Computed values

Crystal; Space group; Case; Theory; Remark; Result
amorphous SiO2 with 4.1 OH per nm²; -; "reaction [C2F3O2]* + MoO2Cl2 → Cl* + [C2F3O2]MoO2Cl at a full inhibitor layer of CF3COOH (bound by CF3COOH + OH* → C2O2F3* + H2O; 3.4 per nm²), 1.45 nm² cell, gas at 10 Pa"; transition-state theory on r2SCAN+rVV10; "not checked against measurements; one patch of a glass that a learned potential made; the slab has a lower form; with estimated vibrations"; "log10 of the net rate per site in s⁻¹, ignoring competing reactions (250 °C) -13.5; log10 of the net rate per site in s⁻¹, ignoring competing reactions (400 °C) -10.7; log10 of the net rate per site in s⁻¹, ignoring competing reactions (550 °C) -8.9"
Ru substituting for Al at the Σ5 (210)[001] symmetric tilt grain boundary in L12 Al3Sc; -; 2.68 solutes per nm² of boundary; r2SCAN + Landauer transport; "this method missed its lab check on pure metals' clean boundaries; may not be converged"; "specific resistance added to the clean boundary's 1.03 fΩ m²; specific resistance 2.57 fΩ m²; mean electron reflection probability 59.7 %; Landauer conductance per area 0.2322 ×10¹⁵ S/m²"
gaseous Ru(O2CH); -; name: (formato)ruthenium; B2GP-PLYP-D3(BJ)//ωB97X-D3(BJ); the doublet is spin-contaminated, so the true gap may differ much; electronic energy of the doublet relative to the quartet 0.54 eV
pristine (100) surface of TiN; -; "reaction Ru(tmm)(CO)3 → Ru(tmm)(CO)2* + CO* (Ru(tmm)(CO)3 = tricarbonyl(trimethylenemethane)ruthenium) at a full inhibitor layer of hexafluoroacetylacetone (enol) (bound by Hhfac → C5HO2F6* + ½ H2; 2.8 per nm²), 1.78 nm² surface unit cell, gas-phase pressure of 10 Pa"; transition-state theory on rev-vdW-DF2//r2SCAN+rVV10; "not checked against measurements; from a constrained structure, not a true saddle; its electronic state is in doubt; with estimated vibrations"; "Arrhenius activation energy of the reaction from the adsorbed state (250 °C) 4.03 eV; log10 of the rate constant of the reaction from the adsorbed state in s⁻¹ (250 °C) -27.5; log10 of the reaction probability per collision (250 °C) -42.8"
elementary step c-(CCCHCHCHCHCHCH)* → CHCHCHCHCCCHCH* on the silicon-terminated IrSi(011) surface (cell with b < a < c); -; -; rev-vdW-DF2; -; "C-C distance in the transition state (breaking bond) 2.03 Å; magnitude of the transition state's imaginary frequency (rigid slab) 396 cm-1; net Bader charge on the adsorbate in the transition state -1.55 e; zero-point correction to the forward barrier -0.06 eV"
HfZrO4; Pc; Pt on Hf's site, an ordered alloy, in its lowest form at each charge; HSE06; "the supercell may bias an open shell's anisotropy; not checked against measurements"; "change in formation energy at a hydrostatic volume change of -1.5% (charge +1, Fermi level at the valence band top) 53 meV; change in formation energy at a hydrostatic volume change of +1.5% (charge +1, Fermi level at the valence band top) -69 meV; change in formation energy at -2% biaxial strain in the (001) plane (charge +1, Fermi level at the valence band top) 56 meV; change in formation energy at +2% biaxial strain in the (001) plane (charge +1, Fermi level at the valence band top) -173 meV; change in formation energy at -1% strain under uniaxial stress along [100] (charge +1, Fermi level at the valence band top) 85 meV; change in formation energy at +1% strain under uniaxial stress along [100] (charge +1, Fermi level at the valence band top) -97 meV"
gaseous W(CO)3(PH3); -; name: tricarbonyl(phosphine)tungsten; ωB97M-V//ωB97X-D3(BJ); -; "W 6s share of the extra electron's orbital in the relaxed anion 21 %; W 5d share of the extra electron's orbital in the relaxed anion 20 %; C 2p share of the extra electron's orbital in the relaxed anion 18 %; P 3p share of the extra electron's orbital in the relaxed anion 7 %; C 2s share of the extra electron's orbital in the relaxed anion 6 %; O 2p share of the extra electron's orbital in the relaxed anion 6 %"
Si-O cleavage by aqueous HF/H3PO4 in a Si(OH)3-OSiH3 cluster representing SiO2; -; associative mechanism, 3 additional explicit waters, preformed etchant complex at 1 mol/L; ωB97M-V/C-PCM//B3LYP-D4; "this method missed its lab check; in ωB97M-V/SMD it lies below a neighboring minimum, so is no barrier from that side"; "Gibbs energy of the second transition state relative to the separated reactants (H transfer, 25 °C) 43.8 kJ/mol; Gibbs energy of the third transition state relative to the separated reactants (Si-O breaks, 25 °C) 36.8 kJ/mol"
clean (0001) facet of Ru; -; "reaction Ru(dmbd)(CO)3 → C9H9O3Ru* + H* (by C-H scission; Ru(dmbd)(CO)3 = tricarbonyl(2,3-dimethylbutadiene)ruthenium) at a full inhibitor layer of butylphosphonic acid (bound by BuPO3H2 → PC4H10O3* + ½ H2; 5.7 per nm²), 1.57 nm² surface unit cell, gas-phase pressure of 10 Pa"; transition-state theory on rev-vdW-DF2//r2SCAN+rVV10; "not checked against measurements; a structure isn't fully relaxed; a surface atom is drawn up, over an unknown barrier; from a constrained structure, not a true saddle; the reference layer relaxed to a lower form; with estimated vibrations"; log10 of the rate constant of the reaction from the adsorbed state in s⁻¹ (250 °C) -67.2
reaction C6H6* → CHCHCHCHCHCH* on Al-terminated γ-TiAl(110); -; -; harmonic transition-state theory on rev-vdW-DF2; this method missed its lab check on barriers; "log10 of the forward rate constant in s⁻¹ (200 °C) -1.2; log10 of the forward rate constant in s⁻¹ (300 °C) 0.8; log10 of the forward rate constant in s⁻¹ (400 °C) 2.3; log10 of the backward rate constant in s⁻¹ (300 °C) 4.5; log10 of the reaction probability per collision from the gas (300 °C) -10.4"
low-density a-InGaZnO4 (ρ = 5.53 g/cm³); -; "In atom (bonded to 5 O; 3.89 Å from the defect) at an O vacancy (charge 0; the missing O was bonded to 1 In, 1 Ga and 1 Zn; nearest metals Ga at 1.5 Å, Zn at 1.7 Å, In at 2.1 Å, Ga at 2.8 Å and Ga at 3.3 Å)"; r2SCAN; "not checked against measurements; a learned potential made the glass; with the core hole its sign may differ"; "initial-state In 1s binding-energy shift (relative to its element's mean in the defect-free film) -0.04 eV; initial-state In 1s binding-energy shift (relative to the same atom without the defect) 0.07 eV"
CHCHCHC adsorbed on Si-terminated tetragonal MoSi2(112); -; -; rev-vdW-DF2; -; "net Bader charge on the adsorbate -2.30 e; work function change on adsorption (one adsorbate per 1.24 nm²) -0.25 eV; highest harmonic wavenumber of the adsorbate 3072 cm-1"
β-silicon carbide; -; F interstitial (F_i), in the q = +1 charge state; HSE06; "from a small supercell, whose images affect the defect strongly; rough, as an atom is too loosely held to be harmonic"; "stretching force constant between F and C (the nearest C) 12.2 eV/Å²; stretching force constant between F and Si (the nearest Si) 17.9 eV/Å²; stretching force constant between F and C (the 2nd nearest C) 7.2 eV/Å²; stretching force constant between F and Si (the 2nd to 3rd nearest Si) 3.4 eV/Å²"
gaseous SnF2Br; -; name: bromodifluorotin; ωB97X-D3(BJ); -; "Sn-F distance (center to ligand) 1.914 Å; Sn-Br distance 2.455 Å; Br-Sn-F angle 108 degrees; F-Sn-F angle 103 degrees"
reactant complex of the gas-phase ligand exchange Ni(CH2CHCH2)Cp + AlCl3 → Ni(CH2CHCH2)Cl + AlCpCl2; -; in the singlet electronic state; ωB97X-D3(BJ); spin-contaminated; "Al-C distance (bond that the reaction forms) 4.14 Å; Al-C Mayer bond order (bond that the reaction forms) 0.00"
the reaction Al(CH3)2ClF* → Al(CH3)2Cl* + F* on Al/Rh-terminated RhAl(110); -; -; harmonic transition-state theory on optB88-vdW//rev-vdW-DF2; "the same calculation in rev-vdW-DF2 missed its lab check on barriers; only an estimate, as no saddle converged"; "log10 of the forward rate constant in s⁻¹ (200 °C) 0.9; log10 of the forward rate constant in s⁻¹ (300 °C) 2.8; log10 of the forward rate constant in s⁻¹ (400 °C) 4.2; log10 of the backward rate constant in s⁻¹ (300 °C, per site at unit coverages) 7.1"
non-crystalline In2O3; -; "O atom (bonded to 4 In; 3.01 Å from the defect) at interstitial H (charge +1; as a hydroxyl; nearest metals In at 2.5 Å, In at 2.6 Å, In at 2.7 Å, In at 2.8 Å and In at 3.0 Å)"; HSE06 on r2SCAN geometries; "such values missed their lab check; a learned potential made the glass; the sign means little, as η is near 1"; quadrupole coupling C_Q of ¹⁷O 2.43 MHz
HCO(ads) → CO(ads) + H(ads) on ε-TaN(10-11) (N termination); -; -; r2SCAN+rVV10//rev-vdW-DF2; not checked against measurements; reaction energy (each species adsorbed separately) 0.55 eV
w-ZnO:Mg with Mg at 66.7% of cation sites; -; film orientation (0001), +2% biaxial strain, Mg32Zn16O48 simulation cell, one quasi-random structure; LDA; not checked against measurements; "static permittivity perpendicular to c (at fixed strain) 6.49; static permittivity along c (at fixed strain) 8.70"
gallium(III) nitride (GaN); -; substitutional Be on the Ga site (BeGa), energetically preferred configuration in each charge state; HSE06; not checked against measurements; "lowest principal value of the elastic dipole (positive if it expands the crystal) (charge 0) -5.7 eV; middle principal value of the elastic dipole (positive if it expands the crystal) (charge 0) -5.7 eV; highest principal value of the elastic dipole (positive if it expands the crystal) (charge 0) -1.2 eV"
a-Si3N4 surface bearing 4.3 NH2 groups and 4.3 NH groups per nm²; -; "reaction Mo(CO)6 → Mo(CO)5* + CO at a full inhibitor layer of 1,2,4-triazole (bound by triazole + NH2* → C2H2N3* + NH3; 3.4 per nm²), 1.16 nm² surface unit cell, gas-phase pressure of 10 Pa"; transition-state theory on optB88-vdW//r2SCAN+rVV10; "not checked against measurements; its edge-sharing tetrahedra may be unusually reactive; one patch of a glass that a learned potential made; the slab has a lower form; with estimated vibrations"; log10 of the rate constant of the reaction from the adsorbed state in s⁻¹ (250 °C) -4.4
amorphous In-Ga oxide (In:Ga = 3:1); -; "20 non-hydroxyl O atoms (those within 4 Å of the defect) at an O vacancy holding two H (charge +2; as one H on metal and a hydroxyl; the missing O was bonded to 3 In; nearest metals In at 1.8 Å, In at 2.2 Å, In at 2.3 Å, In at 3.7 Å and In at 3.7 Å)"; r2SCAN; "not checked against measurements; a learned potential made the glass; without the cell's charged background, about 0.2 eV higher per unit of positive charge"; mean initial-state O 1s binding-energy shift (relative to the same atoms without the defect) 0.23 eV
aqueous [In(C2F3O2)(H2O)5]²⁺; -; "octahedral, singlet, ligand bound by 1 carboxyl O; ligand, in any protonation state: trifluoroacetate"; B3LYP-D4/C-PCM with 12 explicit outer waters; -; "mean bond length from In to the ligand's carboxyl O 2.207 Å; mean bond length from In to water 2.193 Å; number of hydrogen bonds donated to the outer waters 9; number of hydrogen bonds accepted from the outer waters 1"
gas-phase formation of RhH(acac)Cl(CO) from Rh(acac)(CO) and HCl via oxidative addition; -; acac: acetylacetonate; ωB97M-V on a saddle from the learned potential OrbMol-v2; "not checked against measurements; DFT didn't confirm this saddle"; transition-state electronic energy relative to the separated reactants (singlet path, step 2 of 2) -73.5 kJ/mol
reaction Ir(MeCp)* + O* → Ir* + cyclo[C(CH3)(O)CHCHCHCH]* on Ir(111); -; -; rev-vdW-DF2; "the saddle is only one stage's, and another may be higher; a much lower path may exist; DFT didn't follow the whole path"; "Ir-C distance in the transition state (breaking bond) 2.12 Å; C-O distance in the transition state (forming bond) 2.12 Å; magnitude of the transition state's imaginary frequency (rigid slab) 270 cm-1; net Bader charge on the adsorbate in the transition state -0.29 e; zero-point correction to the forward barrier -0.08 eV"
the gas-phase dissociative electron attachment e⁻ + SnMe2Et → SnMe2⁻ + C2H5; -; -; ωB97M-V//ωB97X-D3(BJ); not checked against measurements; thermochemical threshold energy at 0 K 0.76 eV
gas-phase reaction Co(CO)2(NO)(PEt3) → Co(CO)2(NO) + PEt3; -; -; r2SCAN-D4//PBE0-D3(BJ); "this method missed its lab check; the functionals disagree widely; the program warned about an electronic state"; bond dissociation enthalpy at 298 K 221.5 kJ/mol
clean (111) facet of Cu; -; "HfCl4 adsorbed on a full inhibitor layer of 3-hexyne (bound by hexyne → C6H9* + ½ H2; 2.7 per nm²), less one molecule per cell,, 1.48 nm² surface unit cell"; transition-state theory on rev-vdW-DF2//r2SCAN+rVV10; "not checked against measurements; with estimated vibrations"; "Arrhenius activation energy of molecular desorption (250 °C) 0.95 eV; log10 of the rate constant of molecular desorption in s⁻¹ (150 °C) 5.5; log10 of the rate constant of molecular desorption in s⁻¹ (250 °C) 7.7; log10 of the rate constant of molecular desorption in s⁻¹ (350 °C) 9.2"
gas-phase dissociative ionization e⁻ + AlH(NMe2)2 → Al(NMe2)2⁺ + H + 2 e⁻; -; -; r2SCAN-D4//ωB97X-D3(BJ); not checked against measurements; thermochemical threshold energy at 0 K 9.94 eV
diffusion of the O self-interstitial along the (10-14) twin boundary in corundum Al2O3; -; net charge -2 e; HSE06; "not checked against measurements; no finite-size charge correction; the two grains differ in potential"; "migration barrier (along [-12-10]) 1.59 eV; migration barrier (along [-2021]) 1.26 eV; migration barrier in the easiest direction minus the bulk's 0.75 eV"
amorphous InGaO_x (In/Ga = 1/5); -; "O atom (neighbours Ga at 1.87 Å (which has 4 O), Ga at 1.87 Å (5 O), Ga at 1.99 Å (4 O); 2.54 Å from the defect) at interstitial H (charge -1; as H on metal; nearest metals Ga at 1.6 Å, In at 2.5 Å, Ga at 3.0 Å, Ga at 3.2 Å and Ga at 3.5 Å)"; LAK on r2SCAN geometries; "such values missed their lab check; a learned potential made the glass; usually not the lowest form at this charge"; "quadrupole coupling C_Q of ¹⁷O 5.31 MHz; field-gradient asymmetry η 0.17"
amorphous InGaZnO_x (In/Ga/Zn molar ratio 2/1/2); -; "In atom (neighbours O at 2.10, 2.12, 2.13, 2.20, 2.21 and 2.60 Å; nearest metal Ga at 2.92 Å; 4.95 Å from the defect) at an O vacancy (charge +1; the missing O was bonded to 1 In, 1 Ga and 1 Zn; nearest metals Ga at 1.9 Å, Zn at 2.1 Å, Zn at 2.6 Å, In at 3.0 Å and Ga at 3.7 Å)"; LAK on r2SCAN geometries; "not checked against measurements; a learned potential made the glass; the isotropic part lacks core polarization; this form is never the stable one in HSE06"; "isotropic ¹¹⁵In hyperfine coupling 96.0 MHz; principal ¹¹⁵In hyperfine value (smallest in size) 89.0 MHz; principal ¹¹⁵In hyperfine value (middle in size) 89.0 MHz; principal ¹¹⁵In hyperfine value (largest in size) 109 MHz"